{"formula": "Cu4La3P4", "sg": "Immm", "case": "neutral O interstitial defect, vs. pure elements, 33 atoms/cell", "xc": "r2SCAN+D3(BJ)-ATM", "remark": "doubtful: it includes the strain energy of another functional's geometry", "formation enthalpy [eV]": -4.23}
{"formula": "C2Ge6Si5Sn3", "sg": "P1", "case": "neutral Si vacancy defect (site 1 of 5), vs. pure elements, 32 atoms/cell", "xc": "PET-OMat-S (machine-learned potential)", "formation enthalpy [eV]": 0.51}
{"formula": "Ac2ClNO", "sg": "P3m1", "case": "neutral N interstitial, vs. pure elements, 30 atoms/cell", "xc": "SevenNet-l3i5 (machine-learned potential)", "formation enthalpy [eV]": 0.57}
{"formula": "ClF3PdRb2", "sg": "Amm2", "case": "neutral Cl vacancy defect, vs. pure elements, 28 atoms/cell", "xc": "DFT-PBEsol", "formation enthalpy [eV]": 2.61}